r2SCAN run on ordered Pd₃In₀.₅Al₀.₅ (No. 123) finished: mean interband ε2 from 800 to 2500 nm = 25
r2SCAN run on Sc2HfNi3 (Cmmm) finished: mean interband ε2 from 800 to 2500 nm = 21
r2SCAN run on ScMnCoSi₂ (No. 119) finished: mean interband ε2 from 800 to 2500 nm = 30
r2SCAN run on ZrPd₂Zn (No. 59) finished: mean interband ε2 from 800 to 2500 nm = 27
r2SCAN run on LaPdCuGe₂ (No. 119) finished: mean interband ε2 from 800 to 2500 nm = 17
r2SCAN run on SrNi2Ga3 (Cmcm) finished: mean interband ε2 from 800 to 2500 nm = 30
r2SCAN run on Zr₂Ti₃S₂ (No. 12) finished: mean interband ε2 from 800 to 2500 nm = 43
r2SCAN run on LaTiAlGe2 (I-4m2) finished: mean interband ε2 from 800 to 2500 nm = 31
r2SCAN run on Zr₈CN₂ (No. 12) finished: mean interband ε2 from 800 to 2500 nm = 36
r2SCAN run on ScTa3Ru4 (Pmmm) finished: mean interband ε2 from 800 to 2500 nm = 28
r2SCAN run on Ca3Al4Si2 (P-62m) finished: mean interband ε2 from 800 to 2500 nm = 23
r2SCAN run on Pd4CuAu4 (I4/mmm) finished: mean interband ε2 from 800 to 2500 nm = 27
r2SCAN+rVV10 run on Y₂Sc₂BiSb (No. 107) finished: mean interband ε2 from 800 to 2500 nm = 16
r2SCAN run on Nb₂WGa₂ (No. 127) finished: mean interband ε2 from 800 to 2500 nm = 42
r2SCAN run on Ca₇Ga₃N₂ (No. 65) finished: mean interband ε2 from 800 to 2500 nm = 6.4
r2SCAN run on Ti4CrGa3 (I4/mmm) finished: mean interband ε2 from 800 to 2500 nm = 28
r2SCAN run on Y3GaS2 (Immm) finished: mean interband ε2 from 800 to 2500 nm = 20
r2SCAN run on Hf₂CoRh (No. 123) finished: mean interband ε2 from 800 to 2500 nm = 23
r2SCAN run on Mo₂Ga₂Al₇ (No. 12) finished: mean interband ε2 from 800 to 2500 nm = 21
r2SCAN run on HfSbS (C2/m) finished: mean interband ε2 from 800 to 2500 nm = 13
r2SCAN run on LaYGa₆ (No. 123) finished: mean interband ε2 from 800 to 2500 nm = 40
r2SCAN run on NdGa₂ (No. 191) finished: mean interband ε2 from 800 to 2500 nm = 12
r2SCAN run on Ca₃Ni₂Cu₂P₄ (No. 164) finished: mean interband ε2 from 800 to 2500 nm = 13
r2SCAN run on PdPt₂Ag (No. 123) finished: mean interband ε2 from 800 to 2500 nm = 49